When Cd2HgSeTe2 (#44) is calculated with GGA-PBEsol, the atomic volume is 32 Å³ per atom. When TaCo2Al (P4/mmm) (spins alternating (100) planes) is calculated with GGA-PBEsol, the atomic volume is 13 Å³ per atom.